First-principles data

1. Hf4MnTa4Ti7 (#215): r²SCAN mean atomic volume 18.1 Å^3/atom